DFT results

With RPBE, we obtain for Ru self-diffusion along the coincidence interface of Ru(0001) with N-terminated TiN(111) (coincidence-site match of 16:13 surface cells, θ = 13.9°, TiN strain 0.3%, 0.3%) (remark: the same calculation in r2SCAN missed its lab check; an idealized interface) a migration barrier of the Ru vacancy (along [2-1-10]) of 2.01 eV, a migration barrier of the Ru vacancy (along [01-10]) of 2.01 eV, a migration barrier of the Ru self-interstitial (along [2-1-10]) of 1.40 eV and a migration barrier of the Ru self-interstitial (along [01-10]) of 1.40 eV.